Calculations on interstitial O near the interface of amorphous HfO2 on monolayer WSe2 (6.8 Å into the amorphous HfO2 from interface 2, bonded to 2 Hf + 1 O at charge 0, bonded to 3 Hf at charge -2) with HSE06+D3(BJ) (remark: one site in one model; its depth differs with its charge) yield a net spin moment of the cell at charge -2 of 0.00 Bohr magnetons, a shortest interatomic distance from the O atom to a bonded neighbour, Hf, charge state -2 of 2.040 Å and an IAO charge of the O atom, charge state -2 of -0.81 e.

Calculations on Mg on Al's site next to Y on Al's site in alpha-Al2O3 in R-3c (charge -1, atom: Y with 6 O at 2.04 to 2.31 Å, part of the defect) with r²SCAN yield an Y Bader charge q (ground state) of 2.17 e.

With HSE06, we obtain for interstitial N next to interstitial O in diamond cubic Si in Fd-3m (net spin 1 μB at charge 0 and 0 μB at charge -1) (remark: one charge is never the lowest (negative U); such values missed their lab check) a structural relaxation energy of the q = 0 state from the atomic positions of the q = -1 state of 0.23 eV, a Huang–Rhys factor in charge state 0, starting from the geometry of charge state -1 of 12, a ħΩ (charge 0, 0/-1 configuration coordinate) of 20 meV, a structural relaxation energy of the q = -1 state from the atomic positions of the q = 0 state of 0.19 eV, a Huang–Rhys factor in charge state -1, starting from the geometry of charge state 0 of 9.4 and a ħΩ (charge -1, 0/-1 configuration coordinate) of 21 meV.

With one-shot HSE06 on r²SCAN+rVV10 orbitals and geometries, we obtain for a free-standing ZrO$_2$ slab (parent phase: cubic Fm-3m, orientation: (100), cation layers: 6) (surface loading of 1 H$_2$O for every 26 Å² of each face) (remark: the same calculation in r2SCAN+rVV10 missed its lab check; the film left that phase as it relaxed, and what it became depends on the search; the bare film was held to its symmetry) an average adsorption energy E$_{ads}$ per H$_2$O molecule, referenced to the clean slab (negative if favourable) of -3.647 eV.

With LDA, we obtain for a bilayer of GaSe-type Ga2SSe (Se-Ga-Ga-S from the bottom) on HfS2 in AbC AbbA stacking (anion positions in capital letters, lowest plane first, strained to remove the lattice mismatch) (remark: not checked against measurements) a valence band maximum with respect to the top-surface vacuum level of -6.180 eV and an E$_{CBM}$ w.r.t. the vacuum above the top surface of -5.549 eV.

With RPBE//r²SCAN+rVV10, we obtain for the reaction Mn(OCH3)* + Cl* → Mn vacancy + MnCl(OCH3)(g) at a top Mn atom (originally bonded to 5 Cl) on MnCl$_2$ (10-14) (periodic surface cell, 1.58 nm² in area) (remark: not checked against measurements) an E$_{des}$(etch product) of 1.25 eV.

With PBEsol on rescaled r²SCAN geometries, we obtain for a Cl interstitial in hexagonal MoP (molybdenum phosphide) in No. 187 (ground-state configuration, Cl adjacent to 3 Mo and 6 P, for HCl reacting to give dissolved Cl and free H$_2$) (remark: not checked against measurements) a solution energy without ZPE correction of 7.18 eV and a zero-point-corrected dissolution energy (zero-point term from r²SCAN) of 7.21 eV.

With binary-encounter-Bethe (BEB) theory on G0W0 levels//ωB97X-D3(BJ), we obtain for gaseous Ti(OiPr)2 (name: diisopropoxotitanium) (remark: not checked against measurements) a Maxwellian electron-impact ionization rate coefficient at T$_e$ = 2 eV of 1.1e-15 m³/s, a Maxwellian electron-impact ionization rate coefficient at T$_e$ = 3 eV of 6.5e-15 m³/s, a Maxwellian electron-impact ionization rate coefficient at T$_e$ = 5 eV of 3.7e-14 m³/s and a Maxwellian electron-impact ionization rate coefficient at T$_e$ = 10 eV of 1.8e-13 m³/s.

With a mean-field microkinetic model on r²SCAN+rVV10//rev-vdW-DF2 (worse than guessing on published processes), we obtain for Ru thermal ALD on Ru(10-11) with Ru(acac)2(CO)$_2$ as precursor and Si$_2$H$_6$ as co-reactant (doses: 10 Pa for 2 s then 100 Pa for 10 s, with 5 s purges, acac: acetylacetonate) (remark: this model missed its lab check; the precursor already loosens a ligand as it lands; the model has no sink for the precursor's carbon, so any that stays limits growth; no growth of Ru, with solid Ru2Si3 favoured; that may be false, as this functional puts deposition too far uphill) a net growth per cycle (GPC) of Ru at 300 °C of 0.00 atoms/nm² and a net growth per cycle (GPC) of Ru at 400 °C of 0.00 atoms/nm².

Calculations on a W-for-Hf substitution in o-hafnia in No. 29 (total spin moment of 0 μB in the -4 charge state and 1 μB in the -5 charge state) with r²SCAN (remark: one charge is never the lowest (negative U); an unsure charge correction; one charge would lose its carrier to a band; from an extrapolated curve; such values missed their lab check) yield a structural relaxation energy of the q = -5 state from the atomic positions of the q = -4 state of 0.77 eV and a Huang–Rhys factor in charge state -5, starting from the geometry of charge state -4 of 24.

With r²SCAN+rVV10, we obtain for the etch step (*C)3CH + HCl(g) → (*C)2CHCl + *CH (HCl breaking the C-C back bond) on H-terminated diamond(111) with a single H on every uppermost C atom (simulation box with 0.88 nm² in-plane area) a zero-point contribution to the adsorption energy of the reactant of 0 eV.

With rev-vdW-DF2//r²SCAN+rVV10, we obtain for the reaction HCl(g) → Cl(surface) + 1/2 H2(g) on initially bare Au(100), after adsorbing 17.8 Cl per nm² (1.34 nm² cell) (remark: r2SCAN+rVV10 missed its lab check; a lower structure may exist; a rebuilt layer, which a real surface needn't reach) a mean energy of reaction for building up this coverage from zero of 0.17 eV.